Simulation summary

Task: estimate the HSE06+D3 result for SrBi2Te4 (space group R-3m).
Answer: calculated band gap E<sub>g</sub> 1.0 eV